Computed values

When Cs2 Rb2 S1 Se4 Te1 (space group No. 8) is calculated with HSE06, the calculated band gap is 1.84 eV.

When P substituting for B (6-fold site) in Ru2B3 (space group P63/mmc) (1 in 24) is calculated with vdW-DF3-opt1, the density of states within about 0.4 eV of the Fermi level is 0.263 states/eV per atom.

When Cd2 Cs2 O1 Se2 (space group No. 12) is calculated with r²SCAN+D4, the electron effective mass is 0.25 m_e.

When Al1 Ga1 O16 P4 Sr2 (space group No. 12) is calculated with MVS, the density of states within about 0.4 eV of the Fermi level is 0.621 states/eV per atom.

We ran r2SCAN on Rh5 Ru1 Y6 (space group No. 65) and found that its lattice constant a is 4.827 Å, its lattice constant b is 14.48 Å, its lattice constant c is 6.812 Å, its density is 8.013 g/cm³, its mean distance to the nearest neighbour is 2.947 Å and its shortest distance between two atoms is 2.941 Å.

When neutral V_{Mo} in Mo1 Se4 Sn1 (space group No. 8) (36-atom cell) is calculated with r2SCAN, the density of states within about 0.4 eV of the Fermi level is 0.325 states/eV per atom.

We ran LDA on the In2 La6 N1(1 1 1) surface (space group No. 225) (5.8 Å film) (remark: doubtful: it includes the strain energy of another functional's geometry) and found that its surface energy is 0.85 J/m2.

We ran HSE06 on Al1 Co1 Ir1 Mg1 (space group No. 216) and found that its calculated band gap is 0.00 eV.